Simulation summary

Formula	Case	Functional	Remark	Result
hydrogen interstitial impurity at the (110) twin interface in MnP-type NiSi	solute concentration at the boundary of 1 atom/0.68 nm²	r2SCAN meta-GGA	not checked against measurements; the fracture surfaces are metastable	Rice-Wang change in work of separation per solute atom, solute left in its as-cleaved position (negative if embrittling) -1.34 eV; areal change in separation energy caused by the solute, with no solute rearrangement to other sites on the fracture surface -0.32 J/m2; free-surface segregation energy from an interstitial site in bulk NiSi (negative if bound), solute left where the cleavage finds it -1.40 eV
Sc at the Σ5 (310)[001] symmetric tilt grain boundary in fcc Cu	one solute atom per 0.81 nm²	DFT (PBEsol)	only its sign in r2SCAN was checked against measurements	solute-induced change in the work of separation per solute atom in the Rice-Wang model, lowest-energy site on either fracture surface (negative = embrittling) 0.73 eV
oxygen at the coincidence-lattice interface of molybdenum (110) with the tantalum-terminated (0001) face of WC-type TaN	one solute per 1.05 nm² of interface, lattice-matched at 15:14 surface cells with a 0.4° twist, mismatch strain of 1.4% and -0.7% taken up by TaN	DFT (PBEsol)	the same calculation in r2SCAN missed its lab check; an idealized interface, with no sites tried inside the TaN	solute-induced change in the work of separation per solute atom in the Rice-Wang model, solute on the TaN side after fracture (negative = embrittling) -2.93 eV
P at the coincidence interface of Mo(110) with β-Si3N4(0001)	one solute atom per 1.05 nm², matched at 15:2 surface cells, rotated by 19.5°, Si3N4 strained by 3.6% and 1.5%	RPBE	the same calculation in r2SCAN missed its lab check; an idealized interface, with no sites tried inside the Si3N4; the fracture surfaces are metastable	solute-induced change in the work of separation per solute atom in the Rice-Wang model, solute on the Mo side after fracture (negative = embrittling) -0.86 eV
hydrogen at the coincidence-lattice interface of rhodium (111) with the nitrogen-terminated (0001) face of WC-type TaN	one solute per 1.00 nm² of interface, lattice-matched at 16:13 surface cells with a 13.9° twist, mismatch strain of 1.5% and 1.5% taken up by TaN	RPBE	the same calculation in r2SCAN missed its lab check; an idealized interface, with no sites tried inside the TaN; the fracture surfaces are metastable	solute-induced change in the work of separation per solute atom in the Rice-Wang model, solute on the Rh side after fracture (negative = embrittling) -0.51 eV
C substituting for Si at the Σ5 (310)[001] symmetric tilt grain boundary in fluorite CoSi2	one solute atom per 0.89 nm²	DFT (PBEsol)	not checked against measurements; the fracture surfaces are metastable	solute-induced change in the work of separation per solute atom in the Rice-Wang model, lowest-energy site on either fracture surface (negative = embrittling) -0.25 eV
interstitial N at the metastable form of the Σ5 (310)[001] symmetric tilt grain boundary in θ-CuAl2	solute concentration at the boundary of 1 atom/0.91 nm²	DFT (PBEsol)	not checked against measurements; a lower structure may exist	Rice-Wang change in work of separation per solute atom, solute left in its as-cleaved position (negative if embrittling) 0.72 eV
C_i at the Al₃Sc(111)/TiN(111) CSL interface (N-terminated TiN)	one solute per 0.87 nm² of interface, lattice-matched at 1:4 surface cells with a 0° twist, mismatch strain of -3.4% and -3.4% taken up by TiN	DFT (PBEsol)	the same calculation in r2SCAN missed its lab check; an idealized interface, with no sites tried inside the TiN; the conductor would break within itself first	solute-induced change in the work of separation per solute atom in the Rice-Wang model, solute on the Al₃Sc side after fracture (negative = embrittling) -0.76 eV